Calculated properties

Crystal	Space group	System	Theory	Result
Al2CO	Ima2	As substituting for O (site 2 of 2), 1 in 8	HSEsol	computed electronic gap between occupied and empty levels 0.000 eV
PbSn4Se5	#139	-	LDA	computed electronic gap between occupied and empty levels 0.164 eV
SrMg2N2	#164	S substituting for N (S_{N}), 1 in 12	PBEsol0	computed electronic gap between occupied and empty levels 0.000 eV
CsFeS2	#44	N substituting for S (N_{S}) (6-fold site), 1 in 16	B3LYP	computed electronic gap between occupied and empty levels 1.361 eV; net spin magnetic moment per cell 1 Bohr magnetons; maximum spin magnetic moment on a single atom 3.456 Bohr magnetons
In2B2AsP3	#6	Zn substituting for In (Zn_{In}) (next to 1 As and 3 P), 1 in 8	PBE+D3(BJ)	computed electronic gap between occupied and empty levels 0.000 eV
PbSnSeTe	#160	-	PW91	computed electronic gap between occupied and empty levels 0.115 eV
In6PtGe2O9	#225	neutral O vacancy (V_{O}) (14-fold site), 36-atom cell	PBE	computed electronic gap between occupied and empty levels 0.000 eV
Ag2Nb2N3F3	#5	Co substituting for Ag (Co_{Ag}) (next to 3 F and 2 N), 12.5% Co	r2SCANh	computed electronic gap between occupied and empty levels 0.837 eV; net spin magnetic moment per cell 2 Bohr magnetons; maximum spin magnetic moment on a single atom 1.952 Bohr magnetons
Al2AsSb	#160	neutral Al vacancy (V_{Al}) (next to 1 As and 3 Sb), 28-atom cell	PBEsol+D3	computed electronic gap between occupied and empty levels 0.000 eV
InGa5PAs5	#156	Si substituting for As (Si_{As}) (site 4 of 5), 1 in 15	PBEsol	computed electronic gap between occupied and empty levels 0.000 eV
Lu4NiCd	F-43m	-	PBE	computed electronic gap between occupied and empty levels 0.027 eV
Bi3SbTe6	#8	-	PBE+D3(BJ)	computed electronic gap between occupied and empty levels 0.164 eV
Pb3S2Se	#164	neutral Se vacancy (V_{Se}), 24-atom cell	RPBE	computed electronic gap between occupied and empty levels 0.000 eV
LiGaTe2	R3m	Hg substituting for Li, 14.3% Hg	WC	computed electronic gap between occupied and empty levels 0.000 eV
InTe	I4/mcm	neutral In-on-Te antisite, 32-atom cell	LAK	computed electronic gap between occupied and empty levels 0.000 eV
K2PdCl4	#123	Na substituting for K (Na_{K}), 1 in 8	HSE06@PBE	computed electronic gap between occupied and empty levels 2.938 eV
SnSi2Ge3	#156	-	r2SCAN+rVV10	computed electronic gap between occupied and empty levels 0.130 eV
Ag2LiCl2Br	#156	neutral Li vacancy (V_{Li}), 24-atom cell	B3LYP	computed electronic gap between occupied and empty levels 0.000 eV; maximum spin magnetic moment on a single atom 0.172 Bohr magnetons
GeSi4	#160	neutral Si self-interstitial (Si_{i}), 40-atom cell	PBE	computed electronic gap between occupied and empty levels 0.000 eV
Rb2GeSe3	#12	I substituting for Se (I_{Se}) (site 1 of 3), 5.56% I	HSE06@PBE	computed electronic gap between occupied and empty levels 0.790 eV; maximum spin magnetic moment on a single atom 0.135 Bohr magnetons
In5GaP2As4	#1	Al substituting for In (Al_{In}) (site 1 of 5), 1 in 10	PBEsol	computed electronic gap between occupied and empty levels 0.000 eV
WMoSe2S2	#156	Bi substituting for S (Bi_{S}) (site 2 of 4), 1 in 12	PBEsol0	computed electronic gap between occupied and empty levels 0.523 eV; net spin magnetic moment per cell 1 Bohr magnetons; maximum spin magnetic moment on a single atom 0.124 Bohr magnetons
BaSrTiZrO6	#216	N substituting for O (N_{O}), 16.7% N	PBE0	computed electronic gap between occupied and empty levels 1.310 eV; net spin magnetic moment per cell 1 Bohr magnetons; maximum spin magnetic moment on a single atom 0.554 Bohr magnetons
NaLiTa2O6	#146	neutral Na on the Li site (Na_{Li}), 40-atom cell	HSE06@PBE	computed electronic gap between occupied and empty levels 5.063 eV